Calculated properties

| Compound | Symmetry | System | Theory | Computed electronic band gap [eV] | expt. |
|---|---|---|---|---|---|
| GaAlSb₂O₈ | Cm | - | r²SCAN | 2.52 | - |
| Cu₈Au₂Ge(110) slab | C2/m | 9.6 Å film | r2SCAN+SOC | 0.00 | - |
| NbNiCuAl | F-43m | (110) surface, 6.3 Å film | HSE12 | 0.00 | - |
| SnCd₂GeAs₄ | C2 | - | HSE06 | 0.37 | - |
| dinickel silicide(111) slab | Fm-3m | 12.1 Å film | HSE06 | 0.00 | bulk Ni2Si (Pnma): band gap 0 eV (metallic, no gap) |
| Y6CoBr10 | P-1 | (001) surface, 8.4 Å film | HSE06 | 0.92 | - |
| tantalum | Fd-3m | - | HSE06 | 0.00 | Ta (Im-3m): band gap 0 eV (a metal, no gap) |
| ZnCdSeTe(010) slab | Cc | 17.2 Å film | HSE06 | 2.09 | - |
| KGeTe₃(001) slab | P-1 | 13.0 Å film | HSEsol+SOC | 0.91 | - |
| MoScO₄F(001) slab | C2/m | 14.8 Å film | GGA-PBEsol | 3.74 | - |
| α-quartz silica(0001) slab | P3₂21 | 9.1 Å film | GGA-PBEsol | 3.67 | bulk SiO2 (quartz, P3121): band gap 9.0 eV (approximate) |
| Zr8Zn4InGa3 | Immm | - | GGA-PBEsol | 0.00 | - |
| PdSr₂Ba | Cmcm | - | HSE12s | 0.00 | - |
| InPd₈ | I4/mmm | - | HISS | 0.00 | - |
| Zr₃MgN₄(100) slab | I4/mmm | 4.5 Å film | HISS | 0.00 | - |
| CuNiSr₂(11-20) slab | R3m | 8.3 Å film | WC | 0.00 | - |